Computed values

compound & symmetry & case & functional & remark & result \\
\hline
polar orthorhombic HfO2 & Pca2_1 & tantalum–hydrogen defect pair (Ta_Hf–H_i), charge -2, C1 symmetry, local vibrational mode: the 3rd highest of 3 & DFT (r2SCAN) & - & harmonic wavenumber 879 cm-1 \\
alpha-cristobalite SiO2 (101) surface carrying 4.9 × 10¹⁴ single silanols/cm² & - & band of the Si-O stretch of OH bonded to Mg and Si (3 modes per cell) at the reacting site after the step Mg-O-H* + HfCl4 → Mg-O-HfCl3* + HCl (earlier: MgCp2 binds at O-H and loses Cp as CpH, then H2O replaces the grafted group's Cp with OH, releasing CpH), in-plane cell area of 1.6 nm² & rev-vdW-DF2 & such values missed their lab check in r2SCAN+rVV10; the product may have lower forms & harmonic wavenumber (intensity-weighted mean) 867 cm-1 \\